DFT results

β-Si3N4(0001) with 6.0 NH2 and 6.0 NH per nm², band of the wag of NH2 bonded to Hf and Si (the highest in wavenumber of 3 such; one mode per cell) at the reacting site after the step N-HfCl3* + N2H4 → N-HfCl2(NHNH2)* + HCl (earlier: HfCl4 binds at N-H and loses Cl as HCl), 1.5 nm² cell by rev-vdW-DF2 (remark: such values missed their lab check in r2SCAN+rVV10; the product may have lower forms) => harm. freq. 903 cm^-1
Cl_O defect in a-In-Ga-Zn-O with a cation ratio of In:Ga:Zn = 1:3:2, oxygen site, original nearest neighbors: Ga 1.85 Å, In 2.09 Å, In 2.09 Å by HISS (remark: a learned potential made the glass; not checked against measurements; one site in one model; one of its charges may have a lower form) => (-1/+1) transition level below the conduction band -0.15 eV